DFT results

transition-state theory on r2SCAN+rVV10 run on a-SiC:H with 42 at.% H (modeled as Si₄₀C₄₄H₆₀), reaction Si-CH3 + HCl → Si-Cl + CH4 of one molecule with one Si-CH3 bond, one representative site: d(Si–C) = 1.89 Å, attacked Si neighbors 4 C, leaving C neighbors 3 H + 1 Si, ∠Si–C–X = 111°, 111°, 112° from this bond (remark: not checked against measurements; the glass is a bond-switching model; no tunnelling or back reaction) finished: log10 of the prefactor in s⁻¹ (including the zero-point term, 25 °C) = 13.1, log10 of the rate constant in s⁻¹ (once the molecule is beside the bond, 400 °C) = 7.4, log10 of the rate per bond in s⁻¹ (in equilibrium with the gas at 1 bar, 400 °C) = -5.8, log10 of the prefactor in s⁻¹ (including the zero-point term, 400 °C) = 12.8, log10 of the rate constant in s⁻¹ (once the molecule is beside the bond, 900 °C) = 9.6, log10 of the rate per bond in s⁻¹ (in equilibrium with the gas at 1 bar, 900 °C) = -1.0
r2SCAN run on 4H-CSi, Mn-on-Si substitution, 4H structure, k site of the Si sublattice, defect charge -2, 5 unpaired spins finished: on-site force constant of Mn (softest direction) = 14.6 eV/Å², on-site force constant of Mn (intermediate direction) = 14.6 eV/Å², on-site force constant of Mn (stiffest direction) = 15.7 eV/Å²